We ran LDA on Pt2CoNiGa3Al3 (space group Pm, monoclinic) and found that its formation enthalpy is -0.7 eV/atom.
When ordered AgAl0.75In0.25Te2 (space group C2, monoclinic) is calculated with PBE, the formation enthalpy is -0.3 eV/atom.
When Sn3CdZnSe5 (space group Cm, monoclinic) is calculated with PBE, the formation enthalpy is -0.4 eV/atom.
When LaNi2P2 (space group I4/mmm, tetragonal) is calculated with SevenNet-l3i5 (machine-learned potential), the formation enthalpy is -1.0 eV/atom.
We ran PET-OMAD-S+D3(BJ) (machine-learned potential) on Sn3SeS5 (space group R3, rhombohedral) and found that its formation enthalpy is -0.6 eV/atom.
We ran r2SCAN+D3(BJ) on InGa5Se6 (space group Cm, monoclinic) and found that its formation enthalpy is -0.7 eV/atom.
When In3Sn (space group I4/mmm, tetragonal) is calculated with r²SCAN, the formation enthalpy is 0.1 eV/atom.
When SrPdPt4 (space group P-6m2, hexagonal) is calculated with PBE, the formation enthalpy is -0.5 eV/atom.
When ZrTi2N3 (space group I4/mmm, tetragonal) is calculated with MACE-MPA-0 (machine-learned potential), the formation enthalpy is -1.7 eV/atom.
We ran PBE on a 2D slab of ordered Hf0.5Ti0.5SiTe4 and found that its formation enthalpy is -0.4 eV/atom.
We ran MACE-MPA-0+D3(BJ) (machine-learned potential) on Mg6TeSeO12 (space group R-3, rhombohedral) and found that its formation enthalpy is -2.3 eV/atom.
We ran AM05 on ordered Mo0.75W0.25GeSi (space group I4mm, tetragonal) (remark: doubtful: it includes the strain energy of another functional's geometry) and found that its formation enthalpy is -0.4 eV/atom.
When Co3Cu2AgSn2 (space group Pmm2, orthorhombic) is calculated with PBEsol, the formation enthalpy is 0.1 eV/atom.
When Co3Ni3Cd2N2 (space group Pmmm, orthorhombic) is calculated with r²SCAN (remark: doubtful: it includes the strain energy of another functional's geometry), the formation enthalpy is 0.0 eV/atom.
We ran PBE on BaH2 (space group Pnma, orthorhombic) (remark: doubtful: it includes the strain energy of another functional's geometry) and found that its formation enthalpy is -0.5 eV/atom. Experiment gives it a formation enthalpy of -41 kcal/mol (orthorhombic).
When ordered LiScTe1.5Se0.5 (space group R3m, rhombohedral) is calculated with PET-OMat-S+D3(BJ) (machine-learned potential), the formation enthalpy is -1.0 eV/atom.